Simulation summary

With RPA, we obtain for Sc5Si3 (P63/mcm) (r²SCAN-relaxed geometry) an E_coh of 4.91 eV atom⁻¹. With DFT (r2SCAN), we obtain for spinel silver orthomolybdate an E_coh of 4.54 eV atom⁻¹. Calculations on NaLuS2 (sodium lutetium sulfide) (R-3m) with r2SCAN+rVV10 yield an E_coh of 5.09 eV atom⁻¹. Calculations on NaB15 (Imma) with DFT (r2SCAN) yield an E_coh of 5.95 eV atom⁻¹. Calculations on hcp Co (P63/mmc) with DFT (r2SCAN) yield an E_coh of 4.70 eV atom⁻¹. In experiments on Co (P63/mmc), the cohesive energy is 4.44 eV per atom (sublimation energy). Calculations on ottemannite Sn2S3 (Pnma) with DFT (r2SCAN) yield an E_coh of 3.57 eV atom⁻¹. With r2SCAN+rVV10, we obtain for phenacite-type dilithium tungstate an E_coh of 5.71 eV atom⁻¹. With DFT (r2SCAN), we obtain for millerite (nickel sulphide) (R3m) an E_coh of 4.24 eV atom⁻¹. When it is measured, the cohesive energy is 4.12 eV per atom (millerite).